{"formula": "BS2", "sg": "P21/c", "case": "N on S's site, site 4e at 0.24 0.03 0.27, in the growth that favours it most", "xc": "r²SCAN+rVV10 with HSE06 band edges", "formation energy at the VBM for charge state +1 [eV]": 3.31, "formation energy at the VBM for charge state 0 [eV]": 2.61, "formation energy at the VBM for charge state -1 [eV]": 3.83}
{"formula": "Ca₄Ni₃C₃N₂", "sg": "C2/m, no. 12", "case": "(010) surface plane, terminated by Ca₄Ni₃C₃N₂ over Ca₄Ni₃C₃N₂", "xc": "r²SCAN", "outward displacement of the outermost C atoms relative to the slab centre [Å]": -0.09, "outward displacement of the outermost N atoms relative to the slab centre [Å]": -0.26}
{"formula": "ordered Ga₀.₅Al₀.₅N", "sg": "I4̄2d, no. 122", "case": "nitrogen self-interstitial (Nᵢ)", "xc": "r²SCAN with HSE06 band edges", "remark": "further charges may be stable", "acceptor ionization energy (0/1-) [eV]": 3.21, "acceptor level (0/1-) below E_c [eV]": 1.02}
{"formula": "β-CrAsO₄", "case": "(110) surface plane, terminated by O (out of 3 O) over 2 O (out of 3 O) and O", "xc": "r²SCAN+U", "magnetization integrated within the sphere around each topmost Cr atom [μB]": 2.38}
{"formula": "SnAg₂TeSe₂", "sg": "Cmc2₁, no. 36", "case": "(100) surface plane, terminated by AgSe over SnTe, from the bulk band edges", "xc": "HSE06", "ionization potential [eV]": 5.55}
{"formula": "zinc blende AlAs", "case": "aluminum-site vanadium", "xc": "HSE06", "acceptor ionization energy (0/1-) [eV]": 1.70, "acceptor level (0/1-) below E_c [eV]": 0.40}
{"formula": "B₁₃C₂", "sg": "R3̄m, no. 166", "case": "dilute limit of Al doping", "xc": "r²SCAN", "remark": "it replaces C; with a chemical potential of -0.69 eV for the replaced atom", "impurity solution energy relative to its pure element [eV]": -0.74}
{"formula": "Si2.875Fe0.125N4", "sg": "P63/m", "case": "random alloy", "xc": "HSE06", "calculated energy band gap [eV]": 0.84}